YBiO3 [R3c], holes; r2SCAN + SOC; thermoelectric power at 600 K and a carrier density of 1e+18 cm⁻³ 811 μV/K; thermoelectric power at 600 K and a carrier density of 1e+19 cm⁻³ 612 μV/K; thermoelectric power at 600 K and a carrier density of 1e+20 cm⁻³ 415 μV/K; thermoelectric power at 600 K and a carrier density of 1e+21 cm⁻³ 222 μV/K
BaAsSe2 [No. 5], holes; r2SCAN + SOC; thermoelectric power at 600 K and a carrier density of 1e+18 cm⁻³ 724 μV/K; thermoelectric power at 600 K and a carrier density of 1e+19 cm⁻³ 526 μV/K; thermoelectric power at 600 K and a carrier density of 1e+20 cm⁻³ 332 μV/K; thermoelectric power at 600 K and a carrier density of 1e+21 cm⁻³ 148 μV/K
CaSnO3 [No. 74], conduction electrons; HSE06 + SOC; thermoelectric power at 600 K and a carrier density of 1e+18 cm⁻³ -454 μV/K; thermoelectric power at 600 K and a carrier density of 1e+19 cm⁻³ -260 μV/K; thermoelectric power at 600 K and a carrier density of 1e+20 cm⁻³ -97 μV/K
PbBPO5 [No. 152], holes; r2SCAN + SOC; thermoelectric power at 600 K and a carrier density of 1e+18 cm⁻³ 737 μV/K; thermoelectric power at 600 K and a carrier density of 1e+19 cm⁻³ 538 μV/K; thermoelectric power at 600 K and a carrier density of 1e+20 cm⁻³ 339 μV/K; thermoelectric power at 600 K and a carrier density of 1e+21 cm⁻³ 136 μV/K
orthorhombic LiMgN, conduction electrons; HSE06 + SOC; thermoelectric power at 600 K and a carrier density of 1e+18 cm⁻³ -564 μV/K; thermoelectric power at 600 K and a carrier density of 1e+19 cm⁻³ -368 μV/K; thermoelectric power at 600 K and a carrier density of 1e+20 cm⁻³ -185 μV/K; thermoelectric power at 600 K and a carrier density of 1e+21 cm⁻³ -57 μV/K
Rb2U3O8(TeO3)2 [P-1], holes; HSE06 + SOC; thermoelectric power at 600 K and a carrier density of 1e+18 cm⁻³ 698 μV/K; thermoelectric power at 600 K and a carrier density of 1e+19 cm⁻³ 500 μV/K; thermoelectric power at 600 K and a carrier density of 1e+20 cm⁻³ 302 μV/K; thermoelectric power at 600 K and a carrier density of 1e+21 cm⁻³ 104 μV/K
defect chalcopyrite CdGa2Se4 [I-4], electrons; HSE06 + SOC; thermoelectric power at 600 K and a carrier density of 1e+18 cm⁻³ -361 μV/K; thermoelectric power at 600 K and a carrier density of 1e+19 cm⁻³ -176 μV/K; thermoelectric power at 600 K and a carrier density of 1e+20 cm⁻³ -55 μV/K
SrTaF7 [No. 11], conduction electrons; HSE06 + SOC (remark: The electrons are so heavy that they may hop rather than move in bands, which the calculation assumes); thermoelectric power at 600 K and a carrier density of 1e+18 cm⁻³ -836 μV/K; thermoelectric power at 600 K and a carrier density of 1e+19 cm⁻³ -638 μV/K; thermoelectric power at 600 K and a carrier density of 1e+20 cm⁻³ -439 μV/K; thermoelectric power at 600 K and a carrier density of 1e+21 cm⁻³ -239 μV/K
BaScS2F [No. 123], conduction electrons; HSE06 + SOC; thermoelectric power at 600 K and a carrier density of 1e+18 cm⁻³ -513 μV/K; thermoelectric power at 600 K and a carrier density of 1e+19 cm⁻³ -317 μV/K; thermoelectric power at 600 K and a carrier density of 1e+20 cm⁻³ -142 μV/K; thermoelectric power at 600 K and a carrier density of 1e+21 cm⁻³ -44 μV/K
HfGeSe [No. 129], holes; HSE06 + SOC; thermoelectric power at 600 K and a carrier density of 1e+18 cm⁻³ 19 μV/K; thermoelectric power at 600 K and a carrier density of 1e+19 cm⁻³ 21 μV/K; thermoelectric power at 600 K and a carrier density of 1e+20 cm⁻³ 41 μV/K; thermoelectric power at 600 K and a carrier density of 1e+21 cm⁻³ 62 μV/K
InBF4 [No. 62], conduction electrons; HSE06 + SOC; thermoelectric power at 600 K and a carrier density of 1e+18 cm⁻³ -617 μV/K; thermoelectric power at 600 K and a carrier density of 1e+19 cm⁻³ -419 μV/K; thermoelectric power at 600 K and a carrier density of 1e+20 cm⁻³ -228 μV/K; thermoelectric power at 600 K and a carrier density of 1e+21 cm⁻³ -86 μV/K
ZrTi2Ni4As4 [Pm], holes; HSE06 + SOC; thermoelectric power at 600 K and a carrier density of 1e+18 cm⁻³ 1 μV/K; thermoelectric power at 600 K and a carrier density of 1e+19 cm⁻³ 1 μV/K; thermoelectric power at 600 K and a carrier density of 1e+20 cm⁻³ 7 μV/K; thermoelectric power at 600 K and a carrier density of 1e+21 cm⁻³ 31 μV/K
Ba3SrO4 [Cmmm], electrons; HSE06 + SOC; thermoelectric power at 600 K and a carrier density of 1e+18 cm⁻³ -591 μV/K; thermoelectric power at 600 K and a carrier density of 1e+19 cm⁻³ -394 μV/K; thermoelectric power at 600 K and a carrier density of 1e+20 cm⁻³ -210 μV/K; thermoelectric power at 600 K and a carrier density of 1e+21 cm⁻³ -71 μV/K
ScGeF7 [P21/m], electrons; r2SCAN + SOC; thermoelectric power at 600 K and a carrier density of 1e+18 cm⁻³ -698 μV/K; thermoelectric power at 600 K and a carrier density of 1e+19 cm⁻³ -500 μV/K; thermoelectric power at 600 K and a carrier density of 1e+20 cm⁻³ -302 μV/K; thermoelectric power at 600 K and a carrier density of 1e+21 cm⁻³ -112 μV/K
ordered MgTe0.75Se0.25 [No. 160], conduction electrons; HSE06 + SOC; thermoelectric power at 600 K and a carrier density of 1e+18 cm⁻³ -391 μV/K; thermoelectric power at 600 K and a carrier density of 1e+19 cm⁻³ -202 μV/K; thermoelectric power at 600 K and a carrier density of 1e+20 cm⁻³ -66 μV/K
B-Ta2O5, holes; HSE06 + SOC; thermoelectric power at 600 K and a carrier density of 1e+18 cm⁻³ 764 μV/K; thermoelectric power at 600 K and a carrier density of 1e+19 cm⁻³ 565 μV/K; thermoelectric power at 600 K and a carrier density of 1e+20 cm⁻³ 368 μV/K; thermoelectric power at 600 K and a carrier density of 1e+21 cm⁻³ 178 μV/K
RbLaF4 [No. 62], holes; r2SCAN + SOC (remark: The holes are so heavy that they may hop rather than move in bands, which the calculation assumes); thermoelectric power at 600 K and a carrier density of 1e+18 cm⁻³ 871 μV/K; thermoelectric power at 600 K and a carrier density of 1e+19 cm⁻³ 672 μV/K; thermoelectric power at 600 K and a carrier density of 1e+20 cm⁻³ 474 μV/K; thermoelectric power at 600 K and a carrier density of 1e+21 cm⁻³ 275 μV/K
huntite-type ErAl3(BO3)4, conduction electrons; r2SCAN + SOC; thermoelectric power at 600 K and a carrier density of 1e+18 cm⁻³ -760 μV/K; thermoelectric power at 600 K and a carrier density of 1e+19 cm⁻³ -562 μV/K; thermoelectric power at 600 K and a carrier density of 1e+20 cm⁻³ -364 μV/K; thermoelectric power at 600 K and a carrier density of 1e+21 cm⁻³ -165 μV/K
YInF6 [Fm-3m], electrons; r2SCAN + SOC; thermoelectric power at 600 K and a carrier density of 1e+18 cm⁻³ -532 μV/K; thermoelectric power at 600 K and a carrier density of 1e+19 cm⁻³ -335 μV/K; thermoelectric power at 600 K and a carrier density of 1e+20 cm⁻³ -154 μV/K; thermoelectric power at 600 K and a carrier density of 1e+21 cm⁻³ -43 μV/K
Ba3Sr4O7 [No. 71], holes; HSE06 + SOC; thermoelectric power at 600 K and a carrier density of 1e+18 cm⁻³ 750 μV/K; thermoelectric power at 600 K and a carrier density of 1e+19 cm⁻³ 552 μV/K; thermoelectric power at 600 K and a carrier density of 1e+20 cm⁻³ 359 μV/K; thermoelectric power at 600 K and a carrier density of 1e+21 cm⁻³ 191 μV/K
BaMg2Ge2 [No. 139], conduction electrons; r2SCAN + SOC (remark: The undoped crystal's own electrons and holes change the coefficient by 10 μV/K or more up to 10²¹ per cm³ at 300 K, up to 10²¹ at 600 K and up to 10²¹ at 900 K, and the second set's often at heavier doping and lower temperature too. Those values hang on the overlap, and on giving electrons and holes the same relaxation time. r2SCAN can close a real gap. HSE06 gives these bands no gap); thermoelectric power at 600 K and a carrier density of 1e+18 cm⁻³ -13 μV/K; thermoelectric power at 600 K and a carrier density of 1e+19 cm⁻³ -14 μV/K; thermoelectric power at 600 K and a carrier density of 1e+20 cm⁻³ -19 μV/K; thermoelectric power at 600 K and a carrier density of 1e+21 cm⁻³ -59 μV/K
Cs2KRh(CN)6 [No. 14], conduction electrons; HSE06 + SOC (remark: The electrons are so heavy that they may hop rather than move in bands, which the calculation assumes); thermoelectric power at 600 K and a carrier density of 1e+18 cm⁻³ -780 μV/K; thermoelectric power at 600 K and a carrier density of 1e+19 cm⁻³ -582 μV/K; thermoelectric power at 600 K and a carrier density of 1e+20 cm⁻³ -383 μV/K; thermoelectric power at 600 K and a carrier density of 1e+21 cm⁻³ -179 μV/K
Ba2CaMgAl2F14 [C2/c], electrons; r2SCAN + SOC; thermoelectric power at 600 K and a carrier density of 1e+18 cm⁻³ -500 μV/K; thermoelectric power at 600 K and a carrier density of 1e+19 cm⁻³ -304 μV/K; thermoelectric power at 600 K and a carrier density of 1e+20 cm⁻³ -129 μV/K
AuPO4 [No. 15], conduction electrons; HSE06 + SOC; thermoelectric power at 600 K and a carrier density of 1e+18 cm⁻³ -768 μV/K; thermoelectric power at 600 K and a carrier density of 1e+19 cm⁻³ -570 μV/K; thermoelectric power at 600 K and a carrier density of 1e+20 cm⁻³ -372 μV/K; thermoelectric power at 600 K and a carrier density of 1e+21 cm⁻³ -180 μV/K
zinc-blende InN, conduction electrons; HSE06 + SOC; thermoelectric power at 600 K and a carrier density of 1e+18 cm⁻³ -222 μV/K; thermoelectric power at 600 K and a carrier density of 1e+19 cm⁻³ -89 μV/K
C40 CrSi2 [P6222], electrons; r2SCAN + SOC (remark: The undoped crystal's own electrons and holes change the coefficient by 10 μV/K or more up to 10¹⁹ per cm³ at 600 K and up to 10²⁰ at 900 K, and the second set's often at heavier doping and lower temperature too. Those values, of which some even have their sign reversed, hang on the gap, and on giving electrons and holes the same relaxation time. HSE06 gives these bands a gap of 1.37 eV); thermoelectric power at 600 K and a carrier density of 1e+18 cm⁻³ -178 μV/K; thermoelectric power at 600 K and a carrier density of 1e+19 cm⁻³ -477 μV/K; thermoelectric power at 600 K and a carrier density of 1e+20 cm⁻³ -309 μV/K; thermoelectric power at 600 K and a carrier density of 1e+21 cm⁻³ -148 μV/K
BaAlSiH [No. 156], conduction electrons; HSE06 + SOC; thermoelectric power at 600 K and a carrier density of 1e+18 cm⁻³ -620 μV/K; thermoelectric power at 600 K and a carrier density of 1e+19 cm⁻³ -422 μV/K; thermoelectric power at 600 K and a carrier density of 1e+20 cm⁻³ -227 μV/K; thermoelectric power at 600 K and a carrier density of 1e+21 cm⁻³ -68 μV/K
NiP [No. 61], conduction electrons; r2SCAN + SOC (remark: The undoped crystal's own electrons and holes change the coefficient by 10 μV/K or more up to 10²¹ per cm³ at 300 K, up to 10²¹ at 600 K and up to 10²¹ at 900 K, and the second set's often at heavier doping and lower temperature too. Those values hang on the overlap, and on giving electrons and holes the same relaxation time. r2SCAN can close a real gap. HSE06 gives these bands no gap); thermoelectric power at 600 K and a carrier density of 1e+18 cm⁻³ -9 μV/K; thermoelectric power at 600 K and a carrier density of 1e+19 cm⁻³ -9 μV/K; thermoelectric power at 600 K and a carrier density of 1e+20 cm⁻³ -9 μV/K; thermoelectric power at 600 K and a carrier density of 1e+21 cm⁻³ -15 μV/K
InSnF3 [No. 8], holes; HSE06 + SOC; thermoelectric power at 600 K and a carrier density of 1e+18 cm⁻³ 565 μV/K; thermoelectric power at 600 K and a carrier density of 1e+19 cm⁻³ 368 μV/K; thermoelectric power at 600 K and a carrier density of 1e+20 cm⁻³ 181 μV/K; thermoelectric power at 600 K and a carrier density of 1e+21 cm⁻³ 57 μV/K
thenardite (Na2SO4) [Fddd], electrons; HSE06 + SOC; thermoelectric power at 600 K and a carrier density of 1e+18 cm⁻³ -500 μV/K; thermoelectric power at 600 K and a carrier density of 1e+19 cm⁻³ -305 μV/K; thermoelectric power at 600 K and a carrier density of 1e+20 cm⁻³ -129 μV/K
Sn3As4 [P-43m], holes; r2SCAN + SOC (remark: The undoped crystal's own electrons and holes change the coefficient by 10 μV/K or more up to 10¹⁹ per cm³ at 900 K, and the second set's often at heavier doping and lower temperature too. Those values hang on the gap, and on giving electrons and holes the same relaxation time. r2SCAN usually makes a gap too narrow. HSE06 gives these bands a gap of 1.09 eV); thermoelectric power at 600 K and a carrier density of 1e+18 cm⁻³ 707 μV/K; thermoelectric power at 600 K and a carrier density of 1e+19 cm⁻³ 512 μV/K; thermoelectric power at 600 K and a carrier density of 1e+20 cm⁻³ 314 μV/K; thermoelectric power at 600 K and a carrier density of 1e+21 cm⁻³ 126 μV/K
ordered CdTe0.75S0.25 [No. 25], holes; HSE06 + SOC; thermoelectric power at 600 K and a carrier density of 1e+18 cm⁻³ 546 μV/K; thermoelectric power at 600 K and a carrier density of 1e+19 cm⁻³ 351 μV/K; thermoelectric power at 600 K and a carrier density of 1e+20 cm⁻³ 176 μV/K; thermoelectric power at 600 K and a carrier density of 1e+21 cm⁻³ 51 μV/K